DFT results

Compound  Space group  Theory  Result
AlGaCa₂  Cmcm, orthorhombic  r2SCAN  elastic constant C11 102 GPa; elastic constant C12 17.7 GPa; elastic constant C13 10.3 GPa; elastic constant C22 94.9 GPa; elastic constant C23 35.1 GPa; elastic constant C33 82.3 GPa
MgCu₂SiSe₃S  Cm, monoclinic  r2SCAN  density of states effective mass for electrons 0.20 m₀; effective density of states in the conduction band at 300 K 2.2e+18 cm⁻³; energy distance from the lowest conduction band to the next 0.54 eV; m_h 1.0 m₀; m_dh* 1.8 m₀; valence-band effective DOS at 300 K 6.2e+19 cm⁻³
GaInCa₂O₅  Cmc2₁, orthorhombic  r2SCAN  band gap pressure coefficient 28.9 meV/GPa; calculated V(dE_g/dV) -3.53 eV; calculated a_V (lowest direct gap) -4.35 eV; B 122 GPa
U₂BaNa₂O₇  I4/mmm, tetragonal  r2SCAN+U  effective mass of electrons in the (001) plane 3.4 m₀
PdZnY₂O₆  P2₁/c, monoclinic  r2SCAN  nearest-neighbour bond length d(Pd–O) 2.00 Å; nearest-neighbour bond length d(Zn–O) 2.04 Å; nearest-neighbour bond length d(Y–O) 2.24 Å
SnAl₅Sr₅  P6̄m2, hexagonal  r2SCAN  color coordinate L* 79; a* 0.00; b* coordinate in CIELAB colour space 2; CIELAB chroma 2
SnRh₈La₃  R3m, rhombohedral  r2SCAN  smallest rhodium–rhodium separation d_min 2.64 Å; nearest-neighbour bond length d(Rh–Sn) 3.03 Å; nearest-neighbour bond length d(La–Rh) 3.07 Å
Cr₄CoMgO₈  F4̄3m, cubic  r2SCAN+U  bulk-to-shear modulus ratio 2.52; P-wave velocity V_P 7.84 km s⁻¹; S-wave velocity V_S 4.00 km s⁻¹; Debye-averaged speed of sound 4.48 km s⁻¹; Debye characteristic temperature 611 K; minimum lattice thermal conductivity 1.9 W/mK
Au₂PdMg  P4/mmm, tetragonal  r2SCAN  R at λ = 450 nm 51 %; R at λ = 550 nm 60 %; R at λ = 633 nm 69 %; R at λ = 650 nm 70 %
C₂₀H₁₇ClN₂O₄  P1, triclinic  r2SCAN+rVV10  bulk-to-shear modulus ratio 3.15; P-wave velocity V_P 3.72 km s⁻¹; S-wave velocity V_S 1.76 km s⁻¹; Debye-averaged speed of sound 1.98 km s⁻¹; Debye characteristic temperature 278 K; minimum lattice thermal conductivity 0.90 W/mK
Ni₃Fe₄P₆O₂₄  P1̄, triclinic  r2SCAN+U  Néel point 52 K; T_MFA 79 K; θ_CW -91 K; spin wave (SW) bandwidth W_SW 11 meV; highest magnon speed 4.1 km s⁻¹; min. magnon speed 2.1 km s⁻¹
MoVO₂  Pc, monoclinic  r2SCAN+U  band gap pressure coefficient -13.8 meV/GPa; calculated V(dE_g/dV) 1.98 eV; calculated a_V (lowest direct gap) 2.42 eV; d ln μ/d ln V of the magnetic moment μ 0.61; B 144 GPa